Computed values

Crystal, Symmetry, Case, Theory, Remark, Result
WMoGe2Si2, P4/mmm, "(110) facet, film thickness 4.6 Å", hybrid DFT (HSE06), -, calculated VBM–CBM gap 0.0 eV
MgSnO2, Ama2, "(010) facet, film thickness 9.3 Å", SevenNet-l3i5 (machine-learned potential), -, γ_surf 0.7 J/m^2
CdMn2Br6, C2/m, -, N12, doubtful, directionally averaged hole effective mass (harmonic mean) 2.091 mₑ
Co5NiCu2, Pmm2, "neutral cobalt vacancy (V_Co) (next to 8 Co and 4 Cu), supercell size: 32 atoms, reference: pure elements", hybrid DFT (HSE06), doubtful: it includes the strain energy of another functional's geometry, E_f 0.8 eV
Sc3NiAl5, P-62m, -, DFT-LDA, -, calculated VBM–CBM gap 0.0 eV
Mg2PdBi, P4/mmm, "neutral Pd vacancy, 32-atom cell", DFT (PBEsol), -, "near-Fermi-level density of states (DOS, window half-width ≈ 0.4 eV) 0.352 states/eV per atom"
TaSi4C5, P3m1, "bismuth substituting for tantalum (Bi_Ta), site fraction 1/4", HSE03, -, "near-Fermi-level density of states (DOS, window half-width ≈ 0.4 eV) 0.135 states/eV per atom"
Cs2CoSe2F, P-3m1, -, hybrid DFT (HSE06), doubtful, directionally averaged hole effective mass (harmonic mean) 1.259 mₑ
RuRhAl12, Amm2, "neutral B interstitial, 28-atom cell", DFT (r2SCAN), -, maximum host-atom displacement 0.321 Å
Sr4RhAg, C2/c, "(001) facet, film thickness 11.5 Å", hybrid DFT (HSE06), doubtful: it includes the strain energy of another functional's geometry, γ_surf 0.5 J/m^2
USb, Fm-3m, "(001) facet, film thickness 15.2 Å", DFT (PBEsol), -, work function 3.9 eV
Cr2Se3, P-31c, "zinc substituting for chromium (Zn_Cr) (site 2 of 3), site fraction 1/16", DFT (r2SCAN), "doubtful: the average over energy may be far from the value at the Fermi level itself, and can even change the other way", spin polarization near EF 77.06 %
Ba2PdPtS12, P-1, -, DFT (r2SCAN), -, cell volume per atom 30 Å³ per atom
Ni4AuGa3, P4/mmm, "neutral gallium vacancy (V_Ga) (site 3 of 3), 32-site supercell", DFT (r2SCAN), -, average outward relaxation of the first-neighbor shell around the defect -0.011 Å; maximum host-atom displacement 0.079 Å
RhCu2Al3, P4/mmm, -, r2SCAN+SOC, doubtful: it includes the strain energy of another functional's geometry, enthalpy of formation -0.5 eV/atom
D022 TaNi3, I4/mmm, "(100) surface, 5.4 Å film", DFT (r2SCAN), -, mean NN distance 2.482 Å; separation of the film's two opposite outermost atomic planes 3.559 Å; minimum interatomic distance 2.457 Å